Relaxed structures from a DFT study of vanadium (V, which isn't a vacancy) on Sc's site in ScAl7N8 (Cm)

They can include metastable forms and reference structures, such as a clean host or a free molecule. Learned potentials proposed many of the starting structures, and made any amorphous part.

A periodic cell (Al28N32Sc3V, charge +2), relaxed in r2SCAN with forces of up to 0.23 eV/Å left:
64
Lattice="-5.0116 6.3218 5.4805 5.0116 6.3218 -5.4805 -5.0257 6.3218 -5.484" pbc="T T T"
Al 0.037 11.08 -8.196
N -0.624 9.515 -7.447
Al -2.508 9.496 -7.339
Al -2.458 12.643 -7.303
N -0.535 12.643 -7.292
V -4.99 6.323 -5.481
Al 0.013 6.321 -5.465
N 1.941 6.321 -5.467
Al -4.963 9.491 -5.498
N -3.03 9.487 -5.475
Sc -0.022 9.495 -5.485
N 2.072 9.46 -5.474
N -2.973 12.644 -5.485
Al -4.963 15.795 -5.498
N -3.03 15.8 -5.475
N -5.539 7.828 -4.597
Al 2.515 7.885 -4.558
N -5.539 17.458 -4.598
N -0.626 7.803 -4.517
Al -2.491 7.926 -4.521
N -5.597 10.924 -4.493
Al -2.472 11.093 -4.531
N -0.584 11.17 -4.453
Al -2.472 14.194 -4.531
N -5.596 14.362 -4.494
Al 0.027 4.77 -2.75
N 1.951 4.759 -2.751
Al 0.027 7.873 -2.751
N 1.951 7.884 -2.751
N -3.085 4.73 -2.726
Al -4.973 7.885 -2.715
N -3.085 7.913 -2.726
Al -4.985 11.035 -2.732
Al 0.05 11.046 -2.714
N -3.063 11.065 -2.711
N -3.063 14.222 -2.71
Al -4.985 14.252 -2.733
N -5.636 9.449 -1.967
N -0.612 6.321 -1.935
Al -7.52 9.469 -1.859
Al -7.475 12.644 -1.876
Al -2.439 3.159 -1.824
N -0.522 3.171 -1.828
Al -2.494 6.321 -1.838
Al -2.44 9.484 -1.824
N -0.523 9.472 -1.829
N -5.573 12.643 -1.823
Al -2.543 12.643 -1.808
N -0.553 12.643 -1.733
Al -4.966 6.322 0.046
N -3.007 6.321 0.022
Sc -0.022 6.321 0.014
Sc -5.034 9.47 -0.004
N -2.94 9.505 0.006
N -8.159 12.642 -0.005
Al -2.456 4.713 0.945
Al -2.456 7.931 0.944
Al -2.497 11.079 0.923
N -5.595 7.795 1.029
Al -7.502 11.039 0.96
N -5.637 11.162 0.964
N -3.073 4.75 2.762
Al -4.961 7.919 2.768
N -3.072 7.894 2.762

A periodic cell (Al28N32Sc3V, atomic moments summing to 1.8 μB), relaxed in r2SCAN with forces of up to 0.16 eV/Å left:
64
Lattice="-5.0116 6.3218 5.4805 5.0116 6.3218 -5.4805 -5.0257 6.3218 -5.484" pbc="T T T"
Al 0.03 11.059 -8.226
N -0.63 9.497 -7.432
Al -2.514 9.488 -7.331
Al -2.447 12.643 -7.309
N -0.528 12.644 -7.3
Al -2.515 15.798 -7.331
N -3.027 6.321 -5.484
Al 0.022 6.322 -5.459
N 1.968 6.322 -5.465
Al -4.978 9.469 -5.466
N -3.03 9.486 -5.47
Sc -0.018 9.486 -5.482
N 2.064 9.475 -5.48
N -2.959 12.643 -5.484
Al -4.978 15.818 -5.466
N -3.03 15.8 -5.47
N -0.605 7.807 -4.503
N -5.575 7.938 -4.532
Al -2.496 7.877 -4.547
Al 2.561 7.902 -4.548
N -5.601 10.954 -4.497
Al -2.47 11.08 -4.534
N -0.585 11.161 -4.475
Al -2.47 14.206 -4.534
N -5.601 14.333 -4.498
N -5.575 17.349 -4.532
N -3.078 4.727 -2.725
Al 0.027 4.761 -2.743
N 1.942 4.758 -2.736
Al -4.982 7.906 -2.746
N -3.078 7.916 -2.725
Al 0.027 7.882 -2.744
N 1.942 7.885 -2.736
Al -4.991 11.043 -2.733
N -3.077 11.055 -2.72
Al 0.037 11.083 -2.714
Al -4.991 14.244 -2.734
N -3.077 14.231 -2.72
N -5.643 9.468 -1.951
N -0.621 6.321 -1.938
N -0.6 12.644 -1.866
Al -2.438 3.161 -1.827
N -0.52 3.164 -1.826
Al -2.506 6.321 -1.845
Al -2.439 9.482 -1.827
N -0.521 9.479 -1.827
Al -7.482 12.643 -1.817
N -5.557 12.643 -1.825
Al -2.502 12.643 -1.826
Al -4.978 6.321 0.034
N -3.021 6.321 0.017
Sc -0.009 6.322 0.003
Sc -5.031 9.478 -0.001
N -2.948 9.49 0.001
V -0.016 12.643 -0.002
Al -2.46 4.72 0.946
Al -2.46 7.923 0.946
Al -7.507 11.088 0.934
Al -2.451 11.062 0.932
N -5.597 7.803 1.006
N -5.616 11.158 0.977
N -3.071 4.752 2.757
Al -4.974 7.882 2.766
N -3.07 7.892 2.757

A periodic cell (Al28N32Sc3V, charge -2, atomic moments summing to 2.9 μB), relaxed in r2SCAN with forces of up to 0.12 eV/Å left:
64
Lattice="-5.0116 6.3218 5.4805 5.0116 6.3218 -5.4805 -5.0257 6.3218 -5.484" pbc="T T T"
Al 0.008 11.071 -8.223
N -0.633 9.492 -7.41
Al -2.514 9.483 -7.321
Al -2.44 12.643 -7.292
N -0.527 12.643 -7.256
N -2.812 6.323 -5.459
Al -0.032 6.321 -5.467
N 1.909 6.321 -5.472
Al -4.979 9.357 -5.48
N -3.013 9.492 -5.46
Sc -0.012 9.489 -5.465
N 2.06 9.464 -5.484
Sc -5.03 12.647 -5.477
N -2.95 12.643 -5.466
N -3.005 15.793 -5.461
Al -4.973 15.942 -5.488
N -0.585 7.818 -4.484
N -5.622 7.935 -4.473
Al -2.482 7.882 -4.542
Al 2.572 7.876 -4.546
N -5.587 10.93 -4.535
Al -2.455 11.077 -4.52
N -0.569 11.15 -4.455
Al -2.454 14.21 -4.521
N -5.586 14.364 -4.536
N -5.629 17.348 -4.454
Al -5.003 7.89 -2.755
Al -5.012 11.028 -2.76
Al -5.012 14.261 -2.761
N -3.09 4.73 -2.72
Al 0.026 4.76 -2.729
N 1.932 4.763 -2.709
N -3.091 7.91 -2.72
Al 0.027 7.88 -2.733
N 1.934 7.879 -2.713
N -3.112 11.037 -2.73
N -3.113 14.254 -2.731
Al 0.043 11.1 -2.628
N -0.743 12.654 -2.027
N -0.63 6.321 -1.933
N -5.644 9.47 -1.94
N -5.552 12.644 -1.866
Al -2.449 3.16 -1.827
N -0.545 3.189 -1.836
Al -2.513 6.32 -1.846
N -0.551 9.446 -1.841
Al -7.524 9.482 -1.844
Al -2.451 9.482 -1.831
Al -7.5 12.643 -1.806
Al -2.561 12.646 -1.838
N -3.013 6.323 0.018
Sc -5.027 9.478 0.005
N -2.953 9.502 -0.006
Al -4.976 6.322 0.072
Al -2.443 4.705 0.929
Al -2.442 7.942 0.929
Al -7.491 11.084 0.937
Al -2.449 11.087 0.94
N -5.578 7.819 1.02
N -5.594 11.145 0.998
N -3.043 4.741 2.727
N -3.044 7.902 2.73
Al -4.969 7.87 2.838
V -4.878 6.287 5.278

A periodic cell (Al28N32Sc3V, charge -4, atomic moments summing to 2.9 μB), relaxed in r2SCAN with forces of up to 0.17 eV/Å left:
64
Lattice="-5.0116 6.3218 5.4805 5.0116 6.3218 -5.4805 -5.0257 6.3218 -5.484" pbc="T T T"
Al 0.022 11.102 -8.29
Al -2.485 9.514 -7.356
N -0.614 9.535 -7.428
Al -2.429 12.643 -7.297
N -0.517 12.643 -7.257
N -2.536 6.321 -5.462
Al -0.251 6.321 -5.471
Al -4.959 9.322 -5.512
N -2.978 9.518 -5.476
Sc -0.027 9.531 -5.465
N 2.038 9.453 -5.529
Sc -5.015 12.643 -5.494
N -2.935 12.643 -5.471
N -2.978 15.769 -5.476
Al -4.958 15.964 -5.512
N 1.739 6.322 -5.442
Al -2.478 7.899 -4.55
Al 2.519 7.851 -4.585
N -5.569 10.909 -4.593
N -5.569 14.377 -4.593
N -5.677 7.942 -4.502
N -0.58 7.883 -4.461
Al -2.438 11.095 -4.498
Al -2.437 14.192 -4.498
N -5.676 17.345 -4.502
N -0.55 11.184 -4.403
Al -4.989 7.862 -2.809
Al -5.074 11.011 -2.789
N -3.181 11.023 -2.758
Al -5.074 14.276 -2.789
N -3.18 14.264 -2.758
N -3.074 4.718 -2.727
Al 0.034 4.729 -2.73
N 1.933 4.785 -2.717
N -3.074 7.925 -2.727
Al 0.034 7.913 -2.73
N 1.933 7.858 -2.717
Al 0.093 11.242 -2.519
N -0.619 6.321 -1.954
Al -2.448 3.126 -1.852
Al -2.501 6.321 -1.876
N -5.625 9.43 -1.947
Al -7.497 9.451 -1.876
Al -2.448 9.517 -1.853
Al -7.653 12.643 -1.87
N -5.592 12.643 -1.934
N -0.978 12.643 -1.86
N -0.54 3.154 -1.846
N -0.539 9.488 -1.846
Al -2.746 12.643 -1.796
V -9.692 12.644 -0.186
N -2.991 6.322 -0.01
Sc -5.038 9.434 0.016
N -2.973 9.512 -0.049
Al -4.955 6.321 0.088
Al -2.419 4.668 0.881
Al -2.419 7.975 0.881
Al -7.489 11.066 0.93
Al -2.492 11.114 0.896
N -5.591 11.081 1.02
N -5.562 7.78 1.078
N -2.964 4.644 2.646
N -2.963 7.999 2.646
Al -4.918 7.723 2.962

A periodic cell (Al28N32Sc3V, charge -3, atomic moments summing to 3.3 μB), relaxed in r2SCAN with forces of up to 0.21 eV/Å left:
64
Lattice="-5.0116 6.3218 5.4805 5.0116 6.3218 -5.4805 -5.0257 6.3218 -5.484" pbc="T T T"
Al 0.022 11.123 -8.3
N -0.624 9.517 -7.447
Al -2.503 9.493 -7.336
Al -2.447 12.644 -7.289
N -0.539 12.643 -7.243
Al -0.167 6.321 -5.475
N 1.811 6.322 -5.465
Al -4.968 9.331 -5.483
N -2.986 9.517 -5.465
Sc -0.046 9.514 -5.482
N 2.02 9.473 -5.494
N -2.954 12.644 -5.459
N -2.986 15.77 -5.466
Al -4.968 15.956 -5.483
Al 2.502 7.866 -4.561
N -5.584 14.368 -4.551
Al -2.498 7.881 -4.549
N -0.583 7.861 -4.467
N -5.714 7.961 -4.494
N -5.584 10.919 -4.549
Al -2.446 11.089 -4.508
Al -2.446 14.198 -4.508
N -5.714 17.326 -4.495
N -0.563 11.17 -4.425
Al -4.99 7.842 -2.819
Al -5.001 11.016 -2.774
Al -5.002 14.272 -2.775
N -3.07 4.714 -2.709
Al 0.017 4.745 -2.724
N 1.915 4.769 -2.703
N -3.07 7.929 -2.708
Al 0.017 7.896 -2.724
N 1.915 7.874 -2.703
N -3.104 11.04 -2.726
N -3.105 14.247 -2.726
Al 0.045 11.131 -2.593
N -5.635 9.449 -1.965
Al -2.516 6.321 -1.858
N -0.633 6.321 -1.935
Al -7.513 9.472 -1.856
Al -7.478 12.643 -1.864
N -5.539 12.644 -1.932
N -0.74 12.643 -1.9
Al -2.45 3.15 -1.82
N -0.545 3.173 -1.825
Al -2.449 9.492 -1.82
N -0.544 9.469 -1.826
Al -2.561 12.643 -1.789
N -3.008 6.321 0.014
Sc -0.008 6.321 0.006
Sc -5.057 9.451 -0.001
N -2.991 9.492 -0.014
V -9.668 12.645 -0.01
N -7.565 12.643 -0.038
Al -4.97 6.321 0.077
Al -2.442 4.691 0.915
Al -2.442 7.951 0.916
Al -7.509 11.083 0.931
Al -2.51 11.098 0.92
N -5.594 11.104 1.014
N -5.574 7.794 1.056
N -3.041 4.73 2.711
N -3.042 7.913 2.712
Al -4.967 7.834 2.887

A periodic cell (Al28N32Sc3V, charge -1, atomic moments summing to 2.4 μB), relaxed in r2SCAN with forces of up to 0.13 eV/Å left:
64
Lattice="-5.0116 6.3218 5.4805 5.0116 6.3218 -5.4805 -5.0257 6.3218 -5.484" pbc="T T T"
Al 0.031 11.086 -8.263
N -0.627 9.497 -7.431
Al -2.51 9.486 -7.332
Al -2.444 12.643 -7.311
N -0.536 12.643 -7.282
Al 0.011 6.321 -5.461
N 1.957 6.321 -5.464
Al -4.989 9.476 -5.463
N -3.032 9.49 -5.47
Sc -0.024 9.49 -5.488
N 2.05 9.485 -5.484
N -2.957 12.643 -5.483
Al -4.988 15.811 -5.463
N -3.031 15.796 -5.47
V -4.999 6.322 -5.397
Al -2.491 7.869 -4.55
N -0.593 7.813 -4.499
Al 2.554 7.909 -4.547
N -5.624 8.025 -4.505
N -5.606 10.974 -4.501
Al -2.469 11.08 -4.53
N -0.586 11.159 -4.477
Al -2.469 14.206 -4.53
N -5.606 14.313 -4.501
N -5.624 17.262 -4.506
Al -4.98 7.879 -2.782
N -3.068 4.724 -2.724
Al 0.025 4.756 -2.742
N 1.932 4.758 -2.726
N -3.068 7.919 -2.724
Al 0.025 7.887 -2.742
N 1.933 7.885 -2.726
Al -4.988 11.04 -2.737
N -3.076 11.052 -2.72
Al 0.032 11.095 -2.706
Al -4.988 14.247 -2.737
N -3.076 14.234 -2.72
N -5.638 9.469 -1.95
Al -2.509 6.322 -1.852
N -0.625 6.321 -1.944
Al -7.521 9.479 -1.852
N -0.606 12.643 -1.9
Al -2.442 3.161 -1.825
N -0.524 3.165 -1.827
Al -2.441 9.482 -1.825
N -0.523 9.477 -1.827
Al -7.471 12.643 -1.822
N -5.544 12.643 -1.837
Al -2.48 12.643 -1.821
Al -4.986 6.321 0.036
N -3.027 6.322 0.013
Sc -0.004 6.321 -0.005
Sc -5.035 9.474 -0.007
N -2.962 9.48 -0.004
N -7.928 12.643 -0.019
Al -2.464 4.721 0.942
Al -2.464 7.922 0.942
Al -7.503 11.096 0.93
Al -2.458 11.055 0.933
N -5.598 7.806 1.004
N -5.604 11.151 0.982
N -3.068 4.751 2.75
N -3.068 7.891 2.75
Al -4.979 7.87 2.775

A periodic cell (Al28N32Sc3V, charge +1, atomic moments summing to 0.9 μB), relaxed in r2SCAN with forces of up to 0.14 eV/Å left:
64
Lattice="-5.0116 6.3218 5.4805 5.0116 6.3218 -5.4805 -5.0257 6.3218 -5.484" pbc="T T T"
Al 0.037 11.073 -8.218
N -0.623 9.508 -7.45
Al -2.507 9.492 -7.341
Al -2.449 12.644 -7.315
N -0.529 12.645 -7.305
V -5.014 6.313 -5.471
N -3.095 6.315 -5.471
Al 0.018 6.321 -5.469
N 1.951 6.32 -5.472
Al -4.964 9.491 -5.496
N -3.023 9.487 -5.479
Sc -0.021 9.494 -5.489
N 2.069 9.465 -5.481
N -2.964 12.643 -5.493
Al -4.965 15.793 -5.498
N -3.024 15.796 -5.48
N -5.554 7.893 -4.601
Al 2.537 7.89 -4.561
N -5.536 17.389 -4.584
N -0.619 7.804 -4.519
Al -2.495 7.9 -4.534
N -5.6 10.941 -4.503
Al -2.47 11.087 -4.537
N -0.584 11.171 -4.462
Al -2.469 14.198 -4.537
N -5.598 14.345 -4.501
Al 0.034 4.766 -2.758
N 1.954 4.758 -2.754
Al -4.98 7.891 -2.753
Al 0.028 7.878 -2.758
N 1.948 7.884 -2.751
N -3.078 4.727 -2.728
N -3.084 7.916 -2.729
Al -4.99 11.04 -2.741
N -3.073 11.057 -2.722
Al 0.041 11.078 -2.709
Al -4.987 14.245 -2.738
N -3.07 14.228 -2.721
N -5.637 9.453 -1.976
N -0.616 6.321 -1.948
Al -7.522 9.472 -1.863
Al -2.435 3.158 -1.829
N -0.516 3.17 -1.839
Al -2.5 6.322 -1.845
Al -2.437 9.483 -1.83
N -0.519 9.477 -1.84
Al -7.487 12.639 -1.839
N -5.571 12.642 -1.828
Al -2.529 12.641 -1.822
N -0.594 12.657 -1.79
Al -4.972 6.322 0.034
N -3.014 6.322 0.016
Sc -0.014 6.321 -0.002
Sc -5.029 9.471 -0.015
N -2.938 9.5 0
Al -2.46 4.716 0.941
Al -2.457 7.926 0.942
Al -7.499 11.056 0.947
Al -2.464 11.075 0.918
N -5.594 7.799 1.013
N -5.625 11.159 0.961
N -3.073 4.751 2.756
Al -4.963 7.898 2.763
N -3.066 7.89 2.758

A periodic cell (Al56N64Sc7V, charge +2), relaxed in r2SCAN with forces of up to 0.10 eV/Å left:
128
Lattice="-10.0372 -6.3218 -0.0035 10.0372 -6.3218 0.0035 0.0141 -6.3218 10.9645" pbc="T T T"
Sc -5.021 -9.474 0
N -2.932 -9.504 0.004
N 1.974 -9.489 0.01
V -10.015 -6.321 0
Al -4.973 -6.322 0.026
N -3.025 -6.322 0.015
Sc -0.018 -6.322 0.011
Al 5 -6.322 0.025
N 6.951 -6.322 0.016
Sc -5.021 -3.17 0
N 1.974 -3.154 0.01
N -2.932 -3.139 0.004
Al -2.52 -11.084 0.927
N -0.529 -11.144 0.884
Al -2.461 -7.927 0.946
Al 2.541 -7.884 0.948
Al 7.518 -7.882 0.931
Al 2.541 -4.759 0.947
Al -2.461 -4.717 0.946
N -0.528 -1.5 0.884
Al 2.527 -11.041 0.965
N -0.577 -8.037 0.979
Al -7.51 -7.924 0.962
N -5.645 -7.791 0.972
N 4.423 -7.82 0.985
N -5.645 -4.852 0.971
N 4.424 -4.823 0.985
N -0.577 -4.607 0.979
N -3.07 -11.083 2.737
N -8.108 -7.914 2.75
Al -4.996 -7.879 2.74
N -3.085 -7.89 2.744
Al 0.038 -7.928 2.743
Al 5.043 -7.883 2.746
N 6.967 -7.883 2.741
Al -4.996 -4.764 2.739
N -3.085 -4.754 2.744
Al 5.043 -4.761 2.746
Al 0.038 -4.716 2.743
Al 0.042 -14.212 2.768
Al 0.042 -11.075 2.768
N 1.929 -11.052 2.754
N 1.94 -7.918 2.756
N 1.94 -4.725 2.756
N -0.632 -9.509 3.503
N -5.649 -6.322 3.537
N 4.393 -6.322 3.541
N -0.631 -3.135 3.503
Al 2.514 -12.644 3.648
Al -2.52 -9.485 3.63
Al 7.518 -9.481 3.633
Al 2.506 -6.322 3.641
Al -2.446 -12.644 3.66
N -0.528 -12.644 3.658
Al -7.459 -9.489 3.663
N -5.54 -9.481 3.653
Al 2.579 -9.476 3.666
N 4.497 -9.484 3.657
Al -2.447 -6.322 3.654
N -0.524 -6.322 3.658
N -2.954 -12.644 5.477
Al 0.038 -12.644 5.516
N 1.988 -12.644 5.495
Sc 5.015 -12.643 5.478
N -7.99 -9.48 5.478
Al -4.976 -9.481 5.505
N -3.015 -9.482 5.495
Sc -0.029 -9.468 5.47
N 2.047 -9.485 5.481
Al 5.061 -9.485 5.508
N 7.022 -9.484 5.498
N -2.946 -6.322 5.48
Al 0.045 -6.322 5.517
N 1.993 -6.322 5.5
Sc 5.01 -6.322 5.481
Sc -0.029 -3.176 5.47
Al -2.462 -14.206 6.425
Al 2.558 -14.239 6.425
Al -2.462 -11.082 6.426
Al 7.574 -11.083 6.432
Al -7.482 -11.043 6.414
Al 2.558 -11.048 6.425
Al -2.463 -7.882 6.429
Al 2.556 -7.922 6.417
N -0.574 -14.139 6.465
N -0.574 -11.149 6.464
N -5.599 -10.966 6.47
N 4.445 -10.967 6.472
N -5.592 -7.998 6.468
N 4.439 -7.999 6.473
N -0.576 -7.79 6.514
N -0.576 -4.854 6.514
N -3.079 -14.239 8.241
Al 0.041 -14.2 8.223
N 1.944 -14.211 8.237
N -8.09 -11.075 8.241
Al 0.041 -11.088 8.222
N 1.944 -11.076 8.237
Al -9.978 -11.045 8.245
Al -4.988 -11.043 8.229
N -3.079 -11.049 8.241
Al 5.054 -11.048 8.23
Al -4.983 -7.917 8.226
N -3.057 -7.904 8.248
Al 0.06 -7.919 8.248
N 1.948 -7.891 8.244
Al 5.05 -7.922 8.233
N 6.981 -11.062 8.252
N -0.611 -12.644 9.036
N -5.63 -9.478 9.033
N 4.407 -9.487 9.037
Al -2.433 -15.803 9.134
N -0.517 -15.803 9.142
Al 2.529 -15.794 9.118
Al -7.464 -12.643 9.091
Al -2.496 -12.644 9.116
Al 2.586 -12.644 9.132
N 4.503 -12.644 9.14
Al -2.432 -9.485 9.134
N -0.516 -9.485 9.142
Al 2.529 -9.493 9.117
N -5.564 -12.643 9.163
Al 7.484 -12.644 9.16
N -0.551 -6.322 9.236
Al 0.063 -15.802 10.95
Al 0.063 -9.485 10.949
N -8.164 -12.643 10.96
N 2.069 -12.644 10.959

A periodic cell (Al56N64Sc7V, atomic moments summing to 1.8 μB), relaxed in r2SCAN:
128
Lattice="-10.0372 -6.3218 -0.0035 10.0372 -6.3218 0.0035 0.0141 -6.3218 10.9645" pbc="T T T"
N -2.948 -9.49 0.001
Al 0.04 -9.5 0.02
N 1.987 -9.483 0.015
Sc 5.011 -9.485 0.003
N -8.027 -6.322 -0.002
Al -4.979 -6.322 0.027
N -3.025 -6.322 0.018
Sc -0.014 -6.322 0.002
Al 5.04 -6.322 0.029
N 6.987 -6.322 0.018
N -2.948 -3.154 0.001
N 1.987 -3.16 0.015
Sc 5.012 -3.158 0.003
Al 0.041 -3.143 0.02
V -0.002 0 -0.001
Al -2.456 -11.065 0.934
Al 2.532 -11.086 0.94
Al -7.505 -7.879 0.937
Al -2.462 -7.923 0.944
Al 2.548 -7.888 0.945
Al 7.581 -7.9 0.937
Al 2.548 -4.755 0.945
Al -2.463 -4.721 0.944
N -0.558 -11.025 0.955
N -0.579 -8.012 0.985
N -5.613 -7.802 0.983
N 4.43 -7.81 0.99
N -5.613 -4.841 0.982
N 4.43 -4.833 0.989
N -0.58 -4.63 0.985
N -0.558 -1.618 0.955
Al -4.984 -11.082 2.742
N -3.073 -11.081 2.747
Al 0.038 -11.059 2.736
Al -9.999 -7.906 2.732
Al -4.992 -7.882 2.742
Al 0.034 -7.925 2.745
Al 5.053 -7.883 2.746
Al -4.992 -4.761 2.742
Al 0.033 -4.718 2.745
N 1.943 -11.049 2.758
N -8.095 -7.917 2.754
N -3.08 -7.888 2.752
N 1.94 -7.917 2.757
N 6.964 -7.886 2.751
N -3.081 -4.756 2.752
N 1.94 -4.727 2.757
N -0.626 -9.494 3.53
N -5.643 -6.322 3.544
N 4.396 -6.322 3.545
N -0.626 -3.15 3.53
Al 2.511 -12.644 3.641
Al -2.51 -9.486 3.634
Al 7.527 -9.481 3.637
Al 2.511 -6.322 3.639
Al -2.433 -12.644 3.655
N -0.517 -12.644 3.663
Al -7.455 -9.482 3.654
N -5.535 -9.483 3.659
Al 2.583 -9.483 3.658
N 4.502 -9.482 3.663
Al -2.437 -6.322 3.654
N -0.518 -6.322 3.661
N -2.946 -12.644 5.479
Al 0.042 -12.644 5.509
N 1.996 -12.644 5.498
Sc 5.02 -12.644 5.481
N -7.971 -9.483 5.478
Al -4.976 -9.483 5.509
N -3.02 -9.48 5.495
Sc -0.007 -9.478 5.476
N 2.067 -9.482 5.481
Al 5.061 -9.482 5.512
N 7.017 -9.485 5.498
Sc 10.03 -9.487 5.479
N -2.945 -6.322 5.478
Al 0.042 -6.322 5.515
N 1.995 -6.322 5.497
Sc 5.018 -6.322 5.481
Al -2.46 -14.21 6.426
Al 2.56 -14.24 6.428
Al -2.459 -11.077 6.426
Al 7.58 -11.081 6.433
Al -7.479 -11.048 6.426
Al 2.56 -11.047 6.428
Al -2.458 -7.884 6.43
Al 2.559 -7.918 6.429
N -0.575 -14.132 6.469
N -0.574 -11.155 6.469
N -5.594 -10.969 6.47
N 4.446 -10.969 6.473
N -5.591 -7.997 6.469
N 4.444 -7.996 6.473
N -0.574 -7.803 6.487
N -0.573 -4.84 6.486
Al -4.983 -14.241 8.232
N -3.071 -14.238 8.239
Al 0.041 -14.207 8.23
N 1.949 -14.211 8.239
Al -9.99 -11.084 8.246
N -8.085 -11.076 8.237
Al 0.041 -11.08 8.23
N 1.949 -11.077 8.239
N 6.973 -11.055 8.245
Al -4.983 -11.046 8.232
N -3.071 -11.05 8.24
Al 5.061 -11.047 8.234
Al -4.976 -7.918 8.231
N -3.064 -7.911 8.242
Al 0.048 -7.881 8.25
N 1.952 -7.889 8.24
N -0.615 -12.643 9.029
N -5.632 -9.48 9.028
N 4.406 -9.485 9.032
Al -2.427 -15.806 9.14
N -0.511 -15.803 9.144
Al 2.521 -15.804 9.125
Al -7.466 -12.644 9.148
Al -2.499 -12.644 9.124
Al 2.587 -12.644 9.14
N 4.503 -12.643 9.145
Al 7.547 -12.644 9.145
Al -2.426 -9.481 9.14
N -0.51 -9.484 9.144
Al 2.522 -9.483 9.125
N -0.591 -6.322 9.096
N -5.539 -12.643 9.152
N 2.072 -12.644 10.964

A periodic cell (Al56N64Sc7V, charge -2, atomic moments summing to 2.9 μB), relaxed in r2SCAN:
128
Lattice="-10.0372 -6.3218 -0.0035 10.0372 -6.3218 0.0035 0.0141 -6.3218 10.9645" pbc="T T T"
Al 0.044 -9.61 0.003
N 2.01 -9.479 0.018
Sc 5.008 -9.47 0.001
N -7.828 -6.321 0.03
Al -5.009 -6.322 0.028
N -3.028 -6.322 0.017
Sc -0.029 -6.321 0.002
N 2.051 -6.321 0.003
Al 5.033 -6.322 0.034
N 6.95 -6.322 0.015
N 2.012 -3.164 0.017
Sc 5.008 -3.174 0.001
Al 0.045 -3.029 0
Al -2.433 -11.081 0.933
Al 2.555 -11.084 0.942
Al -7.481 -7.881 0.938
Al -2.45 -7.935 0.935
Al 2.536 -7.892 0.944
Al 7.601 -7.885 0.938
Al 2.536 -4.75 0.945
Al -2.449 -4.708 0.935
N -0.592 -11.029 1.011
N -0.567 -8.033 0.965
N -5.573 -7.825 0.999
N 4.417 -7.804 0.998
N -5.574 -4.819 0.999
N 4.417 -4.84 0.998
N -0.566 -4.609 0.966
N -0.595 -1.614 1.016
Al 0.029 -11.072 2.725
Al -10.008 -7.894 2.724
Al -4.971 -7.888 2.749
Al 0.025 -7.938 2.731
Al 5.05 -7.881 2.748
Al -4.971 -4.756 2.749
Al 5.052 -4.763 2.747
Al 0.025 -4.705 2.732
N -3.083 -11.085 2.759
N 1.948 -11.051 2.763
N -8.089 -7.914 2.759
N -3.062 -7.892 2.758
N 1.935 -7.921 2.76
N 6.952 -7.882 2.764
N -3.063 -4.752 2.757
N 1.936 -4.723 2.761
N -5.628 -6.322 3.549
N 4.382 -6.322 3.545
Al 2.519 -12.643 3.637
Al -2.496 -9.493 3.637
N -0.617 -9.494 3.551
Al 7.541 -9.473 3.641
Al 2.498 -6.322 3.639
N -0.617 -3.151 3.552
Al -2.43 -12.644 3.66
N -0.518 -12.643 3.69
Al -7.455 -9.475 3.651
N -5.533 -9.484 3.662
Al 2.582 -9.49 3.654
N 4.504 -9.481 3.666
Al -2.421 -6.322 3.655
N -0.509 -6.322 3.655
Sc 0.003 -15.803 5.49
N -2.95 -12.644 5.486
Al 0.036 -12.644 5.516
N 1.992 -12.644 5.498
N -7.96 -9.479 5.473
Al -4.972 -9.479 5.507
N -3.019 -9.479 5.498
Sc 0.002 -9.484 5.49
N 2.076 -9.486 5.476
Al 5.065 -9.487 5.51
N 7.017 -9.486 5.502
Sc -5.005 -6.322 5.484
N -2.932 -6.322 5.483
Al 0.038 -6.321 5.533
N 1.995 -6.321 5.493
Sc 5.017 -6.322 5.476
Al -2.462 -14.21 6.431
Al 2.553 -14.238 6.428
Al -2.462 -11.078 6.431
Al 7.6 -11.08 6.446
Al -7.476 -11.046 6.418
Al 2.553 -11.049 6.428
Al -2.436 -7.884 6.443
Al 2.562 -7.919 6.42
N -0.582 -14.126 6.475
N -0.581 -11.162 6.474
N -5.588 -10.966 6.458
N 4.434 -10.972 6.466
N -5.602 -7.993 6.463
N 4.45 -7.999 6.461
N -0.556 -7.818 6.489
N -0.557 -4.824 6.488
N -3.082 -14.235 8.236
Al 0.03 -14.206 8.236
N 1.944 -14.211 8.24
N -8.063 -11.072 8.211
N -3.083 -11.053 8.235
Al 0.03 -11.082 8.235
N 1.944 -11.076 8.239
Al -4.991 -11.048 8.227
Al 5.045 -11.042 8.229
N 6.937 -11.038 8.235
Al -4.991 -7.923 8.225
N -3.1 -7.927 8.231
N 1.976 -7.894 8.214
Al 5.046 -7.917 8.23
Al -9.983 -11.101 8.317
Al 0.056 -7.863 8.325
N -0.725 -6.319 8.938
N -0.625 -12.644 9.025
N -5.639 -9.482 9.022
N 4.399 -9.483 9.026
Al -2.436 -15.806 9.138
N -0.536 -15.776 9.125
Al 2.515 -15.817 9.126
N -5.525 -12.644 9.132
Al -2.509 -12.643 9.125
Al 2.574 -12.644 9.144
N 4.487 -12.644 9.142
Al 7.499 -12.644 9.131
Al -2.436 -9.482 9.138
N -0.537 -9.513 9.123
Al 2.516 -9.47 9.126
Al -7.484 -12.644 9.171
V 0.15 -6.33 10.764
N -2.944 -15.819 10.961
N -2.945 -9.468 10.962
